Computed values

the reaction SiH3CH3* → SiH2CH3* + H* on Si-terminated MnP-type RhSi(011) (axes b < a < c) precovered with 12.6 Si per nm², 1.58 nm² cell by harmonic transition-state theory on rev-vdW-DF2 (remark: this method missed its lab check on clean surfaces' barriers; the search may have missed a lower arrangement of the layer) => log10 of the forward rate constant in s⁻¹ (200 °C) 6.2, log10 of the forward rate constant in s⁻¹ (300 °C) 7.2, log10 of the forward rate constant in s⁻¹ (400 °C) 7.8, log10 of the backward rate constant in s⁻¹ (300 °C, per site at unit coverages) 1.4, log10 of the reaction probability per collision from the gas (300 °C) -4.9
reaction Ru(dmbd)(CO)3* → Ru(CO)3* + dmbd* on Ru(10-15) precovered with 1.2 dmbd per nm², 1.69 nm² cell, dmbd: 2,3-dimethylbutadiene by harmonic transition-state theory on optB88-vdW//rev-vdW-DF2 (remark: the same calculation in rev-vdW-DF2 missed its lab check on clean surfaces' barriers; an adsorbed state may be short-lived; may be too fast, as any rise to the separated fragments isn't counted) => log10 of the forward rate constant in s⁻¹ (200 °C) 8.3, log10 of the forward rate constant in s⁻¹ (300 °C) 9.0, log10 of the forward rate constant in s⁻¹ (400 °C) 9.5
elementary step SiH2OCH(CH3)2* → CH3CH(CH3)O* + SiH2* over Si/Ti-terminated C54-TiSi2(131) with lattice axes ordered a < b < c by harmonic transition-state theory on rev-vdW-DF2 (remark: this method missed its lab check on barriers) => log10 of the forward rate constant in s⁻¹ (200 °C) 10.8, log10 of the forward rate constant in s⁻¹ (300 °C) 11.2, log10 of the forward rate constant in s⁻¹ (400 °C) 11.5, log10 of the backward rate constant in s⁻¹ (300 °C, per site at unit coverages) 7.6
transfer of one chlorine atom from Al(CH3)2Cl* to the surface, leaving Al(CH3)2*, on Al/Ni-terminated NiAl(110) with Ni preadsorbed at an areal density of 22.4 nm⁻², 0.94 nm² surface supercell by harmonic transition-state theory on r²SCAN+rVV10//rev-vdW-DF2 (remark: the same calculation in rev-vdW-DF2 missed its lab check on clean surfaces' barriers; the surface itself rearranges; may include the slab's own magnetism; the program warned about an electronic state; the layer rearranges into a higher form than its reference, and a lower one may exist) => log10 of the forward rate constant in s⁻¹ (200 °C) 9.3, log10 of the forward rate constant in s⁻¹ (300 °C) 10.0, log10 of the forward rate constant in s⁻¹ (400 °C) 10.5
the reaction AlHF* → AlF* + H* on Al-terminated D023-ZrAl3(110) by harmonic transition-state theory on r²SCAN+rVV10//rev-vdW-DF2 (remark: the same calculation in rev-vdW-DF2 missed its lab check on barriers) => log10 of the forward rate constant in s⁻¹ (200 °C) 9.7, log10 of the forward rate constant in s⁻¹ (300 °C) 10.5, log10 of the forward rate constant in s⁻¹ (400 °C) 11.0, log10 of the backward rate constant in s⁻¹ (300 °C, per site at unit coverages) 11.1
AlH(CH3)2* + CuCl* → AlH(CH3)2Cl* + Cu* reaction on the θ phase of CuAl2, (101) surface, Al/Cu-terminated by harmonic transition-state theory on rev-vdW-DF2 (remark: this method missed its lab check on barriers; further bonds break past the saddle) => log10 of the forward rate constant in s⁻¹ (200 °C, per site at unit coverages) 10.3, log10 of the forward rate constant in s⁻¹ (300 °C, per site at unit coverages) 10.7, log10 of the forward rate constant in s⁻¹ (400 °C, per site at unit coverages) 10.9
reaction Co(tmeda)* → Co* + tmeda* on Si-terminated CoSi2(111) precovered with 2.7 Co per nm², 1.12 nm² cell, tmeda: tetramethylethylenediamine by harmonic transition-state theory on r²SCAN+rVV10//rev-vdW-DF2 (remark: the same calculation in rev-vdW-DF2 missed its lab check on clean surfaces' barriers; may include the slab's own magnetism; the barrier may be far too high, as the path may not begin at the reactant's lowest pose; the barrier may be far too high, as the top wasn't joined to the reactant; no saddle, as the path falls straight to the products) => log10 of the forward rate constant in s⁻¹ (200 °C) 2.0, log10 of the forward rate constant in s⁻¹ (300 °C) 4.0, log10 of the forward rate constant in s⁻¹ (400 °C) 5.4, log10 of the backward rate constant in s⁻¹ (300 °C, per site at unit coverages) 4.2
CH3CH(CH2)CH3 ligand loss, Al(CH3CH(CH2)CH3)Cl2* → AlCl2* + CH3CH(CH2)CH3*, on the Al/Ru-terminated (110) face of RuAl by harmonic transition-state theory on r²SCAN+rVV10//rev-vdW-DF2 (remark: the same calculation in rev-vdW-DF2 missed its lab check on barriers; the slab's lower magnetic state isn't used) => log10 of the forward rate constant in s⁻¹ (200 °C) 7.1, log10 of the forward rate constant in s⁻¹ (300 °C) 8.1, log10 of the forward rate constant in s⁻¹ (400 °C) 8.8, log10 of the backward rate constant in s⁻¹ (300 °C, per site at unit coverages) 7.6, log10 of the reaction probability per collision from the gas (300 °C) 0.0
HCOOH* dissociation to HCO* + OH* on Ir(111) with 3.1 acac/nm² preadsorbed, 1.61 nm² cell, acac: acetylacetonate by harmonic transition-state theory on r²SCAN+rVV10//rev-vdW-DF2 (remark: the same calculation in rev-vdW-DF2 missed its lab check on clean surfaces' barriers; the layer rearranges into a lower form than its reference; the layer has a lower arrangement that the search missed; counts from the reactant's rearranged layer; the top may be too high, as its layer is in a higher form than the reactant's; the search may have missed a lower arrangement of the layer) => log10 of the forward rate constant in s⁻¹ (200 °C) 5.1, log10 of the forward rate constant in s⁻¹ (300 °C) 6.1, log10 of the forward rate constant in s⁻¹ (400 °C) 6.7
the reaction HI* → H* + I* on Si-terminated tetragonal MoSi2(112) precovered with 6.5 I per nm², 1.24 nm² cell by harmonic transition-state theory on rev-vdW-DF2 (remark: this method missed its lab check on clean surfaces' barriers; the surface itself rearranges; the layer has a lower arrangement that the search missed) => log10 of the forward rate constant in s⁻¹ (200 °C) 9.7, log10 of the forward rate constant in s⁻¹ (300 °C) 10.1, log10 of the forward rate constant in s⁻¹ (400 °C) 10.5
the reaction Rh(acac)(cod)* → Rh(cyclo[CH2CH2CHCHCH2CHCHCH])(acac)* + H* on Rh(211) precovered with 4.5 Si per nm², 1.78 nm² cell, acac: acetylacetonate, cod: 1,5-cyclooctadiene by harmonic transition-state theory on RPBE//rev-vdW-DF2 (remark: may be too fast, as any rise to the separated fragments isn't counted) => log10 of the forward rate constant in s⁻¹ (200 °C) -2.8, log10 of the forward rate constant in s⁻¹ (300 °C) -0.1, log10 of the forward rate constant in s⁻¹ (400 °C) 1.8, log10 of the reaction probability per collision from the gas (300 °C) -18.7
the reaction CH2CCHC(CH2)O* → CH2CCHCCH2* + O* on Al/Cu-terminated η2-CuAl(001) (axes b < c < a) by harmonic transition-state theory on optB88-vdW//rev-vdW-DF2 (remark: the same calculation in rev-vdW-DF2 missed its lab check on barriers; a much lower path may exist) => log10 of the forward rate constant in s⁻¹ (200 °C) -1.2, log10 of the forward rate constant in s⁻¹ (300 °C) 1.4, log10 of the forward rate constant in s⁻¹ (400 °C) 3.1, log10 of the backward rate constant in s⁻¹ (300 °C, per site at unit coverages) -3.5
the reaction Mo(CH2CHCH2)Cp(CO)2* → MoCp(CO)2* + CH2CHCH2* on Mo(321) by harmonic transition-state theory on r²SCAN+rVV10//rev-vdW-DF2 (remark: the same calculation in rev-vdW-DF2 missed its lab check on barriers; an adsorbate's ring lies on the surface, and has nearly left its metal; DFT didn't follow the whole path) => log10 of the forward rate constant in s⁻¹ (200 °C) 6.7, log10 of the forward rate constant in s⁻¹ (300 °C) 7.8, log10 of the forward rate constant in s⁻¹ (400 °C) 8.6
SiH2Cl2* scission to SiHCl2* + H* over Ni-terminated δ-phase Ni2Si (100) (lattice axes b < a < c) carrying 5.7 preadsorbed CO per nm², 1.05 nm² surface supercell by harmonic transition-state theory on r²SCAN+rVV10//rev-vdW-DF2 (remark: the same calculation in rev-vdW-DF2 missed its lab check on clean surfaces' barriers; the layer rearranges into a higher form than its reference, and a lower one may exist; an adsorbed state may be short-lived) => log10 of the forward rate constant in s⁻¹ (200 °C) 13.0, log10 of the forward rate constant in s⁻¹ (300 °C) 13.0, log10 of the forward rate constant in s⁻¹ (400 °C) 13.0
formation of SiH3* and iPr-amd* from SiH3N(C(CH3)(NCH(CH3)2))(CH(CH3)2)* on the NiSi(111) surface terminated by Ni and Si atoms, iPr-amd: N,N'-diisopropylacetamidinate by harmonic transition-state theory on r²SCAN+rVV10//rev-vdW-DF2 (remark: the same calculation in rev-vdW-DF2 missed its lab check on barriers; a lower, chelated state may have been missed) => log10 of the forward rate constant in s⁻¹ (200 °C) 4.7, log10 of the forward rate constant in s⁻¹ (300 °C) 6.1, log10 of the forward rate constant in s⁻¹ (400 °C) 7.0
reaction SiF* → F* + Si* on Si-terminated ZrSi2(021) (axes c < a < b) by harmonic transition-state theory on optB88-vdW//rev-vdW-DF2 (remark: the same calculation in rev-vdW-DF2 missed its lab check on barriers) => log10 of the forward rate constant in s⁻¹ (200 °C) 1.4, log10 of the forward rate constant in s⁻¹ (300 °C) 3.3, log10 of the forward rate constant in s⁻¹ (400 °C) 4.7, log10 of the backward rate constant in s⁻¹ (300 °C, per site at unit coverages) 3.0
the reaction Mo(PF3)5* → Mo(PF3)4* + PF3* on Mo/N-terminated β-Mo2N(001) by harmonic transition-state theory on optB88-vdW//rev-vdW-DF2 (remark: the same calculation in rev-vdW-DF2 missed its lab check on barriers; the path may rise further; a lower path, on which other bonds change too, may exist; only an estimate, as no saddle converged) => log10 of the forward rate constant in s⁻¹ (200 °C) 5.9, log10 of the forward rate constant in s⁻¹ (300 °C) 7.0, log10 of the forward rate constant in s⁻¹ (400 °C) 7.8, log10 of the backward rate constant in s⁻¹ (300 °C, per site at unit coverages) -5.0
Hf(NH3)Cl(a) → HfCl(a) + NH3(a), HfN(100), Hf/N termination by harmonic transition-state theory on optB88-vdW//rev-vdW-DF2 (remark: the same calculation in rev-vdW-DF2 missed its lab check on barriers; the saddle is mainly another motion than the bond's breaking) => log10 of the forward rate constant in s⁻¹ (200 °C) 6.6, log10 of the forward rate constant in s⁻¹ (300 °C) 7.6, log10 of the forward rate constant in s⁻¹ (400 °C) 8.3, log10 of the backward rate constant in s⁻¹ (300 °C, per site at unit coverages) 8.5
cleavage of SiH2Cl2* into SiHCl2* and H* on CsCl-structured RuSi(110) with Ru/Si termination and 7.2 preadsorbed Cl per nm², 0.97 nm² surface supercell by harmonic transition-state theory on r²SCAN+rVV10//rev-vdW-DF2 (remark: the same calculation in rev-vdW-DF2 missed its lab check on clean surfaces' barriers; the layer rearranges into a higher form than its reference, and a lower one may exist; the surface itself rearranges) => log10 of the forward rate constant in s⁻¹ (200 °C) 8.6, log10 of the forward rate constant in s⁻¹ (300 °C) 9.4, log10 of the forward rate constant in s⁻¹ (400 °C) 10.0
the reaction H2O* + O* → 2 OH* on Al/Rh-terminated RhAl(110) precovered with 6.9 Al(CH3) per nm², 1.01 nm² cell by harmonic transition-state theory on r²SCAN+rVV10//rev-vdW-DF2 (remark: the same calculation in rev-vdW-DF2 missed its lab check on clean surfaces' barriers; an adsorbed state may be short-lived; the surface itself rearranges; the layer rearranges into a higher form than its reference, and a lower one may exist) => log10 of the forward rate constant in s⁻¹ (200 °C, per site at unit coverages) 4.2, log10 of the forward rate constant in s⁻¹ (300 °C, per site at unit coverages) 5.1, log10 of the forward rate constant in s⁻¹ (400 °C, per site at unit coverages) 5.8
reaction Al(C2H5)(EtCp)* → Al(EtCp)* + C2H5* on Al/Ir-terminated IrAl(110) by harmonic transition-state theory on RPBE//rev-vdW-DF2 (remark: an adsorbate's ring lies on the surface, and has nearly left its metal; a much lower path may exist; no saddle was found on the path) => log10 of the forward rate constant in s⁻¹ (200 °C) 5.4, log10 of the forward rate constant in s⁻¹ (300 °C) 7.0, log10 of the forward rate constant in s⁻¹ (400 °C) 8.2
the reaction SiH(CH3)3* → SiH(CH3)2* + CH3* on Cu(111) by harmonic transition-state theory on r²SCAN+rVV10//rev-vdW-DF2 (remark: the same calculation in rev-vdW-DF2 missed its lab check on barriers; a lower path, on which other bonds change too, may exist; only an estimate, as no saddle converged) => log10 of the forward rate constant in s⁻¹ (200 °C) 1.7, log10 of the forward rate constant in s⁻¹ (300 °C) 3.4, log10 of the forward rate constant in s⁻¹ (400 °C) 4.6, log10 of the backward rate constant in s⁻¹ (300 °C, per site at unit coverages) 5.9, log10 of the reaction probability per collision from the gas (300 °C) -6.1
reaction Ni(CH2CHCH2)2* + H* → Ni(CH2CHCH2)* + CH3CHCH2* on Al-terminated Ni2Al3(10-11) by harmonic transition-state theory on optB88-vdW//rev-vdW-DF2 (remark: the same calculation in rev-vdW-DF2 missed its lab check on barriers; a lower path, on which other bonds change too, may exist; an earlier saddle may be higher) => log10 of the forward rate constant in s⁻¹ (200 °C, per site at unit coverages) -2.1, log10 of the forward rate constant in s⁻¹ (300 °C, per site at unit coverages) 0.5, log10 of the forward rate constant in s⁻¹ (400 °C, per site at unit coverages) 2.4, log10 of the backward rate constant in s⁻¹ (300 °C, per site at unit coverages) -4.7
reaction CHC* → CH* + C* on Sc/Si-terminated ScSi(010) (axes c < a < b) by harmonic transition-state theory on rev-vdW-DF2 (remark: this method missed its lab check on barriers) => log10 of the forward rate constant in s⁻¹ (200 °C) -4.8, log10 of the forward rate constant in s⁻¹ (300 °C) -1.7, log10 of the forward rate constant in s⁻¹ (400 °C) 0.5, log10 of the backward rate constant in s⁻¹ (300 °C, per site at unit coverages) 3.7